Computed values

crystal, space group, functional, result
Cu4ScS4, "I-42m, tetragonal", r2SCAN meta-GGA, ⟨V_Bader⟩(Cu) 14.0 Å^3; ⟨V_Bader⟩(Sc) 9.9 Å^3; ⟨V_Bader⟩(S) 23.7 Å^3
Ta2O3(TeO3)2, "P21/c, monoclinic", r2SCAN meta-GGA, ⟨V_Bader⟩(Ta) 9.1 Å^3; ⟨V_Bader⟩(Te) 19.9 Å^3; ⟨V_Bader⟩(O) 15.1 Å^3